{"compound": "fluorine-terminated m-HfO2(001) with a bridging F density of 7.6 nm⁻²", "system": "F atom (bonded to N; one of 3 alike) of intact adsorbed NF3, coverage 0.95 per nm²", "method": "r2SCAN on r2SCAN+rVV10 geometries", "remark": "one of several forms of this termination; the surface is metastable, as it has a lower form; at best metastable, as a reacted form is lower; less sure, as electrons probably drifted into a level that the hole pulls down", "q_Bader(F) with the core hole (hole charge included) [e]": 0.23, "Bader electron gain ΔN of the adsorbate in response to core ionization (overestimates the transferred charge)": 0.21}
{"compound": "bare bixbyite Y2O3(111)", "system": "F atom (in F5Mo; bonded to Mo; F-Mo 1.84 Å; one of 3 alike) of reacted MoF6 (split into F5Mo (on O and Y) and F (on Y)), coverage 0.52 per nm²", "method": "r2SCAN on r2SCAN+rVV10 geometries", "remark": "other products may be lower", "net Bader charge of the fluorine atom in the ground state [e]": -0.56, "max–min spread in initial-state F 1s chemical shifts among like atoms [eV]": 0.42}
{"compound": "wurtzite GaN", "space_group": "P63mc", "system": "F on N's site next to Zn on Ga's site, charge -1, atom: F with 2 Ga at 1.89 to 2.14 Å and 1 Zn at 2.08 Å, part of the defect", "method": "DFT (r2SCAN)", "net Bader charge on F in the ground state [e]": -0.84}
{"compound": "MoSi2", "space_group": "I4/mmm", "system": "cleavage through a sheet of F on Si sites in the (001) plane, C11b structure, 2.44 F per nm² or 1 per 4 primitive cells of the plane, neutral cell, cut between atomic planes 1.33 Å apart, with Si outermost on both sides, with F in the crystal before cleaving", "method": "DFT (r2SCAN)", "partial charge on fluorine from Bader analysis [e]": -0.78, "closest F-Mo contact [Å]": 2.168, "elongation along the sheet normal [Å]": 0.06}
{"compound": "bare AlN (10-10) substrate", "system": "F atom (bonded to C, and to Al of the surface; F-C 1.43 Å, F-surface Al 1.97 Å) of intact adsorbed hexafluoroacetylacetone (enol), coverage 1.08 per nm²", "method": "r2SCAN on r2SCAN+rVV10 geometries", "remark": "at best metastable, as a reacted form is lower", "net Bader charge of the fluorine atom in the ground state [e]": -0.72, "q_Bader(F) with the core hole (hole charge included) [e]": -0.01, "Bader electron gain ΔN of the adsorbate in response to core ionization (overestimates the transferred charge)": 0.16}
{"compound": "fluorinated wurtzite ZnO(10-10), with 11.9 F per nm²", "system": "F atom (in F5Mo; bonded to Mo, and to Zn of the surface; F-Mo 1.98 Å, F-surface Zn 2.13 Å) of reacted MoF6 (split into F5MoO (with O from the slab, on Zn) and F (on Zn)), coverage 0.75 per nm²", "method": "r2SCAN on r2SCAN+rVV10 geometries", "remark": "the surface is metastable, as it has a lower form; other products may be lower", "net Bader charge of the fluorine atom in the ground state [e]": -0.70, "q_Bader(F) with the core hole (hole charge included) [e]": -0.01, "Bader electron gain ΔN of the adsorbate in response to core ionization (overestimates the transferred charge)": 0.20}
{"compound": "hydroxylated hexagonal La2O3(0001), with 10.0 OH per nm²", "system": "F atom (in F5W; bonded to W, and to La of the surface) of the adsorbed product of the step O-H* + WF6 → O-WF5* + HF, coverage 0.83 per nm²", "method": "r2SCAN on r2SCAN+rVV10 geometries", "remark": "one of several forms of this termination; the surface is metastable, as it has a lower form; the product may have lower forms; a little less sure, as it converged slowly", "q_Bader(F) with the core hole (hole charge included) [e]": -0.03, "Bader electron gain ΔN of the adsorbate in response to core ionization (overestimates the transferred charge)": 0.21}
{"compound": "clean Pt(111) surface", "system": "F atom (bonded to Pt of the surface; one of 2 alike) of reacted NF3 (split into FN (on Pt) and 2 × F (on Pt)), coverage 0.94 per nm²", "method": "r2SCAN on r2SCAN+rVV10 geometries", "remark": "other products may be lower", "net Bader charge of the fluorine atom in the ground state [e]": -0.55, "q_Bader(F) with the core hole (hole charge included) [e]": 0.01, "Bader electron gain ΔN of the adsorbate in response to core ionization (overestimates the transferred charge)": 0.54}
{"compound": "bare MgO(100)", "system": "F atom (bonded to Cl) of intact adsorbed ClF3, coverage 0.71 per nm²", "method": "r2SCAN on r2SCAN+rVV10 geometries", "remark": "at best metastable, as a reacted form is lower; less sure, as electrons probably drifted into a level that the hole pulls down", "q_Bader(F) with the core hole (hole charge included) [e]": 0.08, "Bader electron gain ΔN of the adsorbate in response to core ionization (overestimates the transferred charge)": 0.49}
{"compound": "O(2×2)/Ru(0001) surface with hcp-site O at 1/4 ML coverage", "system": "F atom (bonded to C; one of 3 alike) of intact adsorbed CF3, coverage 0.99 per nm²", "method": "r2SCAN on r2SCAN+rVV10 geometries", "net Bader charge of the fluorine atom in the ground state [e]": -0.68, "q_Bader(F) with the core hole (hole charge included) [e]": 0.03, "Bader electron gain ΔN of the adsorbate in response to core ionization (overestimates the transferred charge)": 0.41}